DFT results

| Compound | Symmetry | System | Method | Remark | Result |
|---|---|---|---|---|---|
| zinc blende Ge0.5Si0.5 | F-43m | substitutional Bi impurity at the Ge site (BiGe), growth conditions chosen to minimise the dopant's formation energy, chemical potentials of 0 eV (Bi) and 0 eV (Ge) referenced to the elements | r²SCAN with HSE06 band edges | not checked against measurements | ΔEf(q = +1) with the Fermi energy at the VBM 0.99 eV; ΔEf(q = -1) with the Fermi energy at the VBM 3.42 eV; formation energy ΔEf with the Fermi level at the center of the bandgap 1.54 eV |
| C-type Sc2O3 | - | substitutional Sb impurity at the Sc site (SbSc), Wyckoff 8a site with 6 O neighbours, mean distance 2.12 Å, under the most favourable growth conditions, Δμ_Sb = 0 eV and Δμ_Sc = -6.14 eV relative to the elemental phases | r²SCAN with HSE06 band edges | not checked against measurements | ΔEf(q = +2) with the Fermi energy at the VBM -5.33 eV; ΔEf(q = +1) with the Fermi energy at the VBM -1.53 eV; ΔEf(q = 0) with the Fermi energy at the VBM 1.46 eV; formation energy ΔEf with the Fermi level at the center of the bandgap 0.36 eV |
| zinc-blende BP | F-43m | Ge on B's site, in the growth that favours it most, with chemical potentials relative to the elements of -0.05 eV for Ge and -0.96 eV for B | r²SCAN with HSE06 band edges + a hydrogenic model with r²SCAN's band mass | not checked against measurements | ΔEf(q = 0) with the Fermi energy at the VBM 2.73 eV |
| 2H-WSe2 | P63/mmc | interstitial Al, in the growth that favours it most, with chemical potentials relative to the elements of -1.1 eV for Al | r²SCAN+rVV10 with HSE06 band edges | a lower state may be missing; not checked against measurements | ΔEf(q = +2) with the Fermi energy at the VBM 2.36 eV; ΔEf(q = +1) with the Fermi energy at the VBM 2.73 eV; formation energy ΔEf with the Fermi level at the center of the bandgap 3.48 eV |
| cubic ZnSe | - | Al interstitial defect (Al_i), optimal growth conditions for doping, Al at -0.07 eV on a chemical-potential scale where the pure element is 0 | r²SCAN with HSE06 band edges | a lower state may be missing; not checked against measurements | ΔEf(q = +2) with the Fermi energy at the VBM -0.04 eV |
| monoclinic HfO2 | P2_1/c | substitutional Se impurity at the O site (SeO), 4e Wyckoff site, 3 Hf + 1 O neighbours, mean distance 2.19 Å, most favourable growth conditions, Δμ_Se = 0 eV and Δμ_O = -3.38 eV relative to the elemental phases | r²SCAN with HSE06 band edges | an unsure finite-size correction; not checked against measurements | ΔEf(q = +6) with the Fermi energy at the VBM -5.18 eV; ΔEf(q = +5) with the Fermi energy at the VBM -4.29 eV; ΔEf(q = +4) with the Fermi energy at the VBM -3.96 eV |
| ZrO2 | P42/nmc | interstitial Mo, in the growth that favours it most, with chemical potentials relative to the elements of 0 eV for Mo | r²SCAN with HSE06 band edges | a lower state may be missing; not checked against measurements | ΔEf(q = +2) with the Fermi energy at the VBM -3.45 eV |
| ZnInGaO4 | R3m | substitutional Bi impurity at the In site (BiIn), growth conditions chosen to minimise the dopant's formation energy, chemical potentials of 0 eV (Bi) and -1.43 eV (In) referenced to the elements | r²SCAN with HSE06 band edges | not checked against measurements | ΔEf(q = +2) with the Fermi energy at the VBM -2.34 eV; ΔEf(q = +1) with the Fermi energy at the VBM -0.92 eV; ΔEf(q = 0) with the Fermi energy at the VBM 0.70 eV; formation energy ΔEf with the Fermi level at the center of the bandgap 0.59 eV |
| 2H-MoS2 | P63/mmc | interstitial K, in the growth that favours it most, with chemical potentials relative to the elements of -1.59 eV for K | r²SCAN+rVV10 with HSE06 band edges | a lower state may be missing; not converged with the cell's size; not checked against measurements | ΔEf(q = +1) with the Fermi energy at the VBM 1.70 eV; formation energy ΔEf with the Fermi level at the center of the bandgap 2.44 eV |
| BN | F-43m | substitutional Mo impurity at the B site (MoB), growth conditions chosen to minimise the dopant's formation energy, chemical potentials of 0 eV (Mo) and -1.54 eV (B) referenced to the elements | r²SCAN with HSE06 band edges | not converged with the cell's size; an unsure finite-size correction; not checked against measurements | ΔEf(q = +3) with the Fermi energy at the VBM 5.36 eV; ΔEf(q = +2) with the Fermi energy at the VBM 5.15 eV |
| 4H-SiC | - | B interstitial defect (B_i), optimal growth conditions for doping, B at -0.03 eV on a chemical-potential scale where the pure element is 0 | r²SCAN with HSE06 band edges | a lower state may be missing; an unsure finite-size correction; not checked against measurements | ΔEf(q = +3) with the Fermi energy at the VBM 1.29 eV |
| zinc-blende GaP | F-43m | Sb on Ga's site, in the growth that favours it most, with chemical potentials relative to the elements of 0 eV for Sb and -1.05 eV for Ga | r²SCAN with HSE06 band edges | not checked against measurements | ΔEf(q = +2) with the Fermi energy at the VBM 0.05 eV; ΔEf(q = +1) with the Fermi energy at the VBM 0.97 eV; ΔEf(q = 0) with the Fermi energy at the VBM 2.33 eV; ΔEf(q = -1) with the Fermi energy at the VBM 4.47 eV; ΔEf(q = -2) with the Fermi energy at the VBM 6.90 eV; formation energy ΔEf with the Fermi level at the center of the bandgap 2.10 eV |
| trigonal Te | - | substitutional Se (SeTe), growth conditions chosen to minimise the dopant's formation energy, chemical potentials of -0.06 eV (Se) and 0 eV (Te) referenced to the elements | r²SCAN+rVV10 with HSE06 band edges | an unsure finite-size correction; the defect may not keep this charge in a larger cell; not checked against measurements | ΔEf(q = -1) with the Fermi energy at the VBM 1.02 eV |
| anatase TiO2 | I41/amd | Se on O's site, in the growth that favours it most, with chemical potentials relative to the elements of -0.94 eV for Se and -3.99 eV for O | r²SCAN with HSE06 band edges | an unsure finite-size correction; not checked against measurements | ΔEf(q = +6) with the Fermi energy at the VBM -11.47 eV |
| alpha-SnO | P4/nmm | substitutional Rh impurity at the Sn site (RhSn), growth conditions chosen to minimise the dopant's formation energy, chemical potentials of -1.33 eV (Rh) and 0 eV (Sn) referenced to the elements | r²SCAN+rVV10 with HSE06 band edges | an unsure finite-size correction; the defect may not keep this charge in a larger cell; not checked against measurements | ΔEf(q = +1) with the Fermi energy at the VBM 4.61 eV |
| C | Fd-3m | Y on C's site, in the growth that favours it most, with chemical potentials relative to the elements of -1.45 eV for Y and 0.12 eV for C | r²SCAN with HSE06 band edges | not converged with the cell's size; the defect may not keep this charge in a larger cell; an unsure finite-size correction; not checked against measurements | ΔEf(q = +3) with the Fermi energy at the VBM 17.41 eV |